Formula, System, Method, Remark, Result
reaction Pt(CH3)2(Cp)* → Pt(CH3)(Cp)* + CH3* on Si-terminated PtSi(011) (axes b < a < c), -, optB88-vdW//rev-vdW-DF2, this method puts whole depositions too far uphill; the surface itself rearranges, ΔrE for separately adsorbed species -1.13 eV
clean (100) facet of TiN, "ordered monolayer of the phosphonic acid C8H19O3P (R-PO(OH)2 → RPO3* + H2, R = octyl), 4.48 molecules per nm², 2 per cell", optB88-vdW on rev-vdW-DF2 geometries, this kind of calculation missed its lab check; such changes were mostly too negative; noisy by about 0.05 eV, work function difference (coated minus uncoated) 1.86 eV
amorphous InGaZnO4 of low density (4.75 g/cm³), "In atom (bonded to 6 O; 3.63 Å from the defect) at an O vacancy holding one H (charge -1; as H on metal; the missing O was bonded to 2 Ga and 1 Zn; nearest metals Zn at 1.7 Å, Ga at 1.7 Å, Ga at 2.9 Å, Ga at 3.5 Å and In at 3.8 Å)", HSE06 on r2SCAN geometries, "such values missed their lab check, which had only other elements; a learned potential made the glass; metals trap two of the electrons, and in HSE06 such forms are almost never as stable as charge +1; the sign means little, as η is near 1", ¹¹⁵In quadrupolar coupling constant C_Q -241 MHz
wurtzite-type AlN with magnesium substituted on 16.7% and tantalum on 8.33% of the cation sites, "(0001) film at +3% biaxial strain, one quasi-random Al36Mg8Ta4N48 cell", r2SCAN+rVV10, not checked against measurements, cell parameter a 3.275 Å; c-axis lattice parameter 4.886 Å